freestanding (-111)-oriented monoclinic HfO2 (P21/c) thin film with a thickness of 6 cation layers, unpassivated, 44 Å² cell containing 2 Y_Hf and 1 oxygen vacancy, dopants in the first cation layer at the surface
functional: PBEsol on r2SCAN+rVV10 geometries
remark: the same calculation in r2SCAN+rVV10 missed its lab check
segregation energy from the film's middle (negative if favorable): -1.124 eV per Y